First-principles data

Calculations on a Zn atom (bonded to 4 O; 3.71 Å from the defect) at an O vacancy holding one H (charge +1; as H on metal; the missing O was bonded to 4 Zn; nearest metals Zn at 1.9 Å, Zn at 2.0 Å, Zn at 2.0 Å, Zn at 3.0 Å and Zn at 3.5 Å) in amorphous In-Zn-O with In:Zn = 1:3 with r2SCAN (remark: not checked against measurements; a learned potential made the glass; without the cell's charged background, about 0.2 eV higher per unit of positive charge; with the core hole its sign may differ) yield an initial-state contribution to the Zn 1s binding energy shift from the average over Zn atoms in the defect-free film of -0.34 eV and a Zn 1s binding energy shift in the initial-state approximation, relative to the same atom without the defect of -0.02 eV.
With r2SCAN, we obtain for a Zn atom (bonded to 4 O; to 5 O without the defect; 2.31 Å from the defect) at an O vacancy holding one H (charge -1; as H on metal; the missing O was bonded to 1 Ga and 3 Zn; nearest metals Zn at 1.8 Å, Zn at 1.9 Å, Ga at 2.3 Å, Zn at 2.4 Å and Zn at 3.3 Å) in amorphous Ga-Zn oxide (Ga:Zn = 1:2) (remark: not checked against measurements; a learned potential made the glass; metals trap two of the electrons, and in HSE06 such forms are almost never as stable as charge +1; includes a lasting rearrangement of the glass; without the cell's charged background, about 0.2 eV higher per unit of positive charge; with the core hole its sign may differ) an initial-state contribution to the Zn 1s binding energy shift from the average over Zn atoms in the defect-free film of -0.07 eV and a Zn 1s binding energy shift in the initial-state approximation, relative to the same atom without the defect of 0.45 eV.
Calculations on a Zn atom (bonded to 4 O; 2.47 Å from the defect) at interstitial H (charge +1; as a hydroxyl; nearest metals Zn at 2.4 Å, Zn at 2.5 Å, Zn at 2.5 Å, Zn at 2.6 Å and Zn at 2.8 Å) in amorphous Ga-Zn-O with Ga:Zn = 1:5 with r2SCAN (remark: not checked against measurements; a learned potential made the glass; includes a lasting rearrangement of the glass; without the cell's charged background, about 0.2 eV higher per unit of positive charge; with the core hole its sign may differ) yield an initial-state contribution to the Zn 1s binding energy shift from the average over Zn atoms in the defect-free film of -0.54 eV and a Zn 1s binding energy shift in the initial-state approximation, relative to the same atom without the defect of 0.15 eV.
With r2SCAN, we obtain for a Zn atom (bonded to 4 O; 2.45 Å from the defect) at interstitial H (charge -1; as a hydroxyl; nearest metals In at 2.4 Å, Zn at 2.5 Å, Zn at 2.5 Å, In at 2.6 Å and Zn at 3.4 Å) in amorphous In-Zn-O with In:Zn = 1:2 (remark: not checked against measurements; a learned potential made the glass; it may ionize in a larger cell; metals trap two of the electrons, and in HSE06 such forms are almost never as stable as charge +1; without the cell's charged background, about 0.2 eV higher per unit of positive charge; with the core hole its sign may differ) an initial-state contribution to the Zn 1s binding energy shift from the average over Zn atoms in the defect-free film of 0.04 eV and a Zn 1s binding energy shift in the initial-state approximation, relative to the same atom without the defect of -0.10 eV.
With r2SCAN, we obtain for a Zn atom (bonded to 4 O; 3.92 Å from the defect) at interstitial H (charge -1; as H on metal; nearest metals In at 1.8 Å, Zn at 2.0 Å, Ga at 2.7 Å, In at 2.8 Å and Zn at 2.9 Å) in amorphous phase of In-Ga-Zn-O with 3:1:2 cation stoichiometry (remark: not checked against measurements; a learned potential made the glass; usually not the lowest form at this charge; includes a lasting rearrangement of the glass; without the cell's charged background, about 0.2 eV higher per unit of positive charge; with the core hole its sign may differ) an initial-state contribution to the Zn 1s binding energy shift from the average over Zn atoms in the defect-free film of 0.08 eV and a Zn 1s binding energy shift in the initial-state approximation, relative to the same atom without the defect of 0.05 eV.
With r2SCAN, we obtain for a Zn atom (bonded to 4 O; 3.34 Å from the defect) at an O vacancy (charge 0; the missing O was bonded to 1 In and 2 Zn; nearest metals In at 1.3 Å, Zn at 1.7 Å, Zn at 2.7 Å, Zn at 2.8 Å and Zn at 3.2 Å) in amorphous phase of In-Ga-Zn-O with 5:1:6 cation stoichiometry (remark: not checked against measurements; a learned potential made the glass; includes a lasting rearrangement of the glass; with the core hole its sign may differ) an initial-state contribution to the Zn 1s binding energy shift from the average over Zn atoms in the defect-free film of 0.03 eV and a Zn 1s binding energy shift in the initial-state approximation, relative to the same atom without the defect of 0.06 eV.
Calculations on a Zn atom (bonded to 4 O; 2.52 Å from the defect) at interstitial H (charge +1; as a hydroxyl; nearest metals Zn at 2.4 Å, Ga at 2.5 Å, Zn at 2.5 Å, In at 2.9 Å and In at 3.1 Å) in amorphous phase of In-Ga-Zn-O with 3:2:1 cation stoichiometry with r2SCAN (remark: not checked against measurements; a learned potential made the glass; without the cell's charged background, about 0.2 eV higher per unit of positive charge; with the core hole its sign may differ) yield an initial-state contribution to the Zn 1s binding energy shift from the average over Zn atoms in the defect-free film of -0.17 eV and a Zn 1s binding energy shift in the initial-state approximation, relative to the same atom without the defect of 0.02 eV.
Calculations on a Zn atom (bonded to 4 O; 3.87 Å from the defect) at an O vacancy (charge +2; the missing O was bonded to 2 Ga and 2 Zn; nearest metals Ga at 2.2 Å, Zn at 2.4 Å, Zn at 2.5 Å, Ga at 2.6 Å and Ga at 3.2 Å) in amorphous Ga-Zn-O with Ga:Zn = 1:1 with r2SCAN (remark: not checked against measurements; a learned potential made the glass; without the cell's charged background, about 0.2 eV higher per unit of positive charge; with the core hole its sign may differ) yield an initial-state contribution to the Zn 1s binding energy shift from the average over Zn atoms in the defect-free film of 0.03 eV and a Zn 1s binding energy shift in the initial-state approximation, relative to the same atom without the defect of 0.13 eV.
With r2SCAN, we obtain for a Zn atom (bonded to 4 O; 2.88 Å from the defect) at an O vacancy (charge +2; the missing O was bonded to 3 Ga; nearest metals Ga at 2.3 Å, Ga at 2.4 Å, Ga at 2.7 Å, Zn at 2.9 Å and Ga at 3.1 Å) in amorphous Ga-Zn oxide (Ga:Zn = 2:1) (remark: not checked against measurements; a learned potential made the glass; includes a lasting rearrangement of the glass; without the cell's charged background, about 0.2 eV higher per unit of positive charge; with the core hole its sign may differ) an initial-state contribution to the Zn 1s binding energy shift from the average over Zn atoms in the defect-free film of -0.61 eV and a Zn 1s binding energy shift in the initial-state approximation, relative to the same atom without the defect of -0.02 eV.
With r2SCAN, we obtain for a Zn atom (bonded to 4 O; 3.37 Å from the defect) at an O vacancy (charge 0; the missing O was bonded to 1 Ga and 2 Zn; nearest metals Zn at 1.3 Å, Ga at 1.6 Å, Ga at 2.8 Å, Zn at 2.9 Å and Zn at 3.4 Å) in amorphous phase of In-Ga-Zn-O with 1:3:6 cation stoichiometry (remark: not checked against measurements; a learned potential made the glass; with the core hole its sign may differ) an initial-state contribution to the Zn 1s binding energy shift from the average over Zn atoms in the defect-free film of -0.02 eV and a Zn 1s binding energy shift in the initial-state approximation, relative to the same atom without the defect of 0.22 eV.
Calculations on a Zn atom (bonded to 4 O; 3.73 Å from the defect) at an O vacancy with one H 4.4 Å away (charge +1; as H on metal; the missing O was bonded to 2 Ga and 1 Zn; the metals nearest to the vacant site are Ga at 1.8 Å, Ga at 2.0 Å, Zn at 2.7 Å, Zn at 2.9 Å and Zn at 3.2 Å) in a-InGaZnO4 model prepared by cooling at 3 K/ps with r2SCAN (remark: not checked against measurements; a learned potential made the glass; without the cell's charged background, about 0.2 eV higher per unit of positive charge; with the core hole its sign may differ) yield an initial-state contribution to the Zn 1s binding energy shift from the average over Zn atoms in the defect-free film of 0.03 eV and a Zn 1s binding energy shift in the initial-state approximation, relative to the same atom without the defect of -0.05 eV.
Calculations on a Zn atom (neighbours O at 1.93, 1.93, 1.95 and 2.07 Å; nearest metal Zn at 2.71 Å; 2.78 Å from the defect) at interstitial H (charge +1; as a hydroxyl; nearest metals In at 2.7 Å, In at 2.8 Å, Zn at 2.8 Å, Zn at 2.8 Å and Ga at 3.1 Å) in amorphous phase of In-Ga-Zn-O with 2:1:3 cation stoichiometry with r2SCAN (remark: not checked against measurements; a learned potential made the glass; includes a lasting rearrangement of the glass; without the cell's charged background, about 0.2 eV higher per unit of positive charge; with the core hole its sign may differ) yield an initial-state contribution to the Zn 1s binding energy shift from the average over Zn atoms in the defect-free film of 0.04 eV and a Zn 1s binding energy shift in the initial-state approximation, relative to the same atom without the defect of 0.17 eV.
With r2SCAN, we obtain for a Zn atom (bonded to 4 O; 3.94 Å from the defect) at an O vacancy holding one H (charge +1; as H on metal; the missing O was bonded to 3 In and 1 Ga; nearest metals In at 2.3 Å, In at 2.4 Å, Ga at 2.4 Å, In at 2.5 Å and Ga at 2.8 Å) in amorphous phase of In-Ga-Zn-O with 2:3:1 cation stoichiometry (remark: not checked against measurements; a learned potential made the glass; without the cell's charged background, about 0.2 eV higher per unit of positive charge; with the core hole its sign may differ) an initial-state contribution to the Zn 1s binding energy shift from the average over Zn atoms in the defect-free film of 0.26 eV and a Zn 1s binding energy shift in the initial-state approximation, relative to the same atom without the defect of 0.04 eV.
Calculations on a Zn atom (bonded to 4 O; 3.80 Å from the defect) at an O vacancy holding two H (charge +2; as one H on metal and a hydroxyl; the missing O was bonded to 3 Ga; nearest metals Ga at 1.5 Å, Zn at 2.9 Å, Ga at 3.0 Å, Ga at 3.0 Å and Ga at 3.0 Å) in amorphous phase of In-Ga-Zn-O with 1:4:1 cation stoichiometry with r2SCAN (remark: not checked against measurements; a learned potential made the glass; includes a lasting rearrangement of the glass; without the cell's charged background, about 0.2 eV higher per unit of positive charge; with the core hole its sign may differ) yield an initial-state contribution to the Zn 1s binding energy shift from the average over Zn atoms in the defect-free film of -0.07 eV and a Zn 1s binding energy shift in the initial-state approximation, relative to the same atom without the defect of -0.01 eV.
Calculations on a Zn atom (bonded to 4 O; 3.74 Å from the defect) at interstitial H (charge -1; as a hydroxyl; nearest metals Ga at 2.3 Å, Zn at 2.4 Å, Zn at 2.7 Å, In at 2.8 Å and Ga at 2.8 Å) in amorphous phase of In-Ga-Zn-O with 1:3:2 cation stoichiometry with r2SCAN (remark: not checked against measurements; a learned potential made the glass; metals trap two of the electrons, and in HSE06 such forms are almost never as stable as charge +1; includes a lasting rearrangement of the glass; without the cell's charged background, about 0.2 eV higher per unit of positive charge; with the core hole its sign may differ) yield an initial-state contribution to the Zn 1s binding energy shift from the average over Zn atoms in the defect-free film of 0.03 eV and a Zn 1s binding energy shift in the initial-state approximation, relative to the same atom without the defect of 0.43 eV.
With r2SCAN, we obtain for a Zn atom (neighbours O at 1.91, 1.93 and 2.05 Å; H at 1.70 Å; nearest metal Zn at 2.52 Å; 1.7 Å from the defect) at an O vacancy holding one H (charge +1; as H on metal; the missing O was bonded to 1 In and 3 Zn; nearest metals Zn at 1.9 Å, Zn at 2.3 Å, Zn at 2.5 Å, In at 2.8 Å and Zn at 3.8 Å) in amorphous phase of In-Ga-Zn-O with 2:1:2 cation stoichiometry (remark: not checked against measurements; a learned potential made the glass; without the cell's charged background, about 0.2 eV higher per unit of positive charge; with the core hole its sign may differ) an initial-state contribution to the Zn 1s binding energy shift from the average over Zn atoms in the defect-free film of 0.72 eV and a Zn 1s binding energy shift in the initial-state approximation, relative to the same atom without the defect of 0.74 eV.
Calculations on a Zn atom (bonded to 4 O; 3.78 Å from the defect) at an O vacancy (charge +2; the missing O was bonded to 1 In and 3 Zn; nearest metals Zn at 1.7 Å, Zn at 1.9 Å, Zn at 2.5 Å, In at 2.7 Å and Zn at 3.3 Å) in amorphous In-Zn-O with In:Zn = 1:5 with r2SCAN (remark: not checked against measurements; a learned potential made the glass; includes a lasting rearrangement of the glass; without the cell's charged background, about 0.2 eV higher per unit of positive charge; with the core hole its sign may differ) yield an initial-state contribution to the Zn 1s binding energy shift from the average over Zn atoms in the defect-free film of 0.23 eV and a Zn 1s binding energy shift in the initial-state approximation, relative to the same atom without the defect of 0.45 eV.
With r2SCAN, we obtain for a Zn atom (bonded to 5 O; 2.36 Å from the defect) at interstitial H (charge -1; as a hydroxyl; nearest metals Zn at 2.4 Å, Zn at 2.5 Å, Zn at 2.5 Å, Zn at 2.6 Å and In at 3.0 Å) in amorphous In-Zn-O with In:Zn = 2:1 (remark: not checked against measurements; a learned potential made the glass; it may ionize in a larger cell; metals trap two of the electrons, and in HSE06 such forms are almost never as stable as charge +1; without the cell's charged background, about 0.2 eV higher per unit of positive charge; with the core hole its sign may differ) an initial-state contribution to the Zn 1s binding energy shift from the average over Zn atoms in the defect-free film of -0.20 eV and a Zn 1s binding energy shift in the initial-state approximation, relative to the same atom without the defect of -0.01 eV.
With r2SCAN, we obtain for a Zn atom (neighbours O at 1.98, 2.02, 2.06 and 2.19 Å; H at 1.85 Å; nearest metal Ga at 2.87 Å; 1.75 Å from the defect) at an O vacancy holding two H (charge 0; as two H on metals; the missing O was bonded to 1 In, 2 Ga and 1 Zn; nearest metals Ga at 1.7 Å, Zn at 1.8 Å, In at 2.2 Å, Ga at 3.1 Å and In at 3.7 Å) in amorphous phase of In-Ga-Zn-O with 2:1:1 cation stoichiometry (remark: not checked against measurements; a learned potential made the glass; with the core hole its sign may differ) an initial-state contribution to the Zn 1s binding energy shift from the average over Zn atoms in the defect-free film of 0.52 eV and a Zn 1s binding energy shift in the initial-state approximation, relative to the same atom without the defect of 0.19 eV.
With r2SCAN, we obtain for a Zn atom (bonded to 4 O; 3.40 Å from the defect) at an O vacancy (charge +2; the missing O was bonded to 2 In and 2 Zn; nearest metals Zn at 2.3 Å, In at 2.3 Å, In at 2.3 Å, Zn at 2.8 Å and Zn at 3.2 Å) in amorphous In-Ga-Zn oxide (In:Ga:Zn = 1:1:2) (remark: not checked against measurements; a learned potential made the glass; without the cell's charged background, about 0.2 eV higher per unit of positive charge; with the core hole its sign may differ) an initial-state contribution to the Zn 1s binding energy shift from the average over Zn atoms in the defect-free film of 0.00 eV and a Zn 1s binding energy shift in the initial-state approximation, relative to the same atom without the defect of 0.13 eV.